First-principles data

trigonal RhNpRuO6 (P-31c)
functional: r2SCAN+U
nearest-neighbour bond length d(Ru–O): 2.02 Å
nearest-neighbour bond length d(Rh–O): 2.04 Å
nearest-neighbour bond length d(Np–O): 2.10 Å

FePdPtCu (I-4m2)
functional: r²SCAN
nearest-neighbour bond length d(Fe–Pd): 2.63 Å
nearest-neighbour bond length d(Fe–Pt): 2.63 Å
nearest-neighbour bond length d(Pd–Cu): 2.63 Å

cubic HgCo2S4 (Fd-3m)
functional: r²SCAN
nearest-neighbour bond length d(Co–S): 2.28 Å
nearest-neighbour bond length d(Hg–S): 2.48 Å

tetragonal Ti10GaSb5 (I422)
functional: r²SCAN
nearest-neighbour bond length d(Ga–Sb): 2.64 Å
NN Ti–Ti separation: 2.64 Å
nearest-neighbour bond length d(Ti–Sb): 2.76 Å
nearest-neighbour bond length d(Ti–Ga): 2.77 Å